Simulation summary

compound, case, functional, greatest force pulling the F back [eV/Å], rise of the F at the greatest force [Å], angle of its flight from the normal (as the F comes clear) [degrees], kinetic energy of its lateral motion (as the F comes clear) [eV], kinetic energy of the slab (as the F comes clear) [eV], largest displacement in the slab (as the F comes clear) [Å]
(101) surface of α-cristobalite (SiO₂) with 4.9 F nm⁻², "recoil ejection of F from the surface, kick along the outward normal to the F atom, which has 1 F-Si bond to the surface and is outermost, 1.63 nm² cell at 0 K, one trajectory after a recoil of 8.315 eV", r²SCAN molecular dynamics, 5.19, 0.45, 23, 0.12, 0.16, 0.63
initially clean Si(100)-p(2×2) (asymmetric dimers) with 0.8 HF/nm² added, "recoil ejection of F from the surface, kick along the outward normal to the F atom, which has 1 F-Si bond to the surface and is outermost, 1.18 nm² cell at 0 K, one trajectory after a recoil of 6.822 eV", r²SCAN molecular dynamics, 3.91, 0.45, 16, 0.08, 0.31, 0.52